First-principles data

Within PBEsol, B1 muriate of potash (using the r2SCAN-rVV10 relaxed structure) (remark: on the structure from r²SCAN+rVV10) is found to have an electronic permittivity of 2.39. When KCl (Fm-3m) is measured, the electronic permittivity is 2.1 (table mostly at 300 K).
elemental tantalum in Im-3m, cubic was studied in r²SCAN+D3, where its magnetic moment equals 0.00 μB/atom.